Computed values

We ran r2SCAN+rVV10 on 99Ru Mössbauer spectroscopy of C₂₅H₃₂F₆NO₂PRu in P1 and found that its isomer shift at Ru nuclei with respect to a metallic Ru absorber is -0.61 mm/s, its Ru Mössbauer quadrupole coupling constant e²qQ is 0.45 mm/s, its zz component of the Ru electric-field-gradient tensor in its principal axis system is 5.77 ×10²¹ V/m² and its EFG asymmetry parameter η at the Ru site is 0.55.

When YZn in Pnma is calculated with r²SCAN, the net magnetic moment μ is 0.19 μB/atom.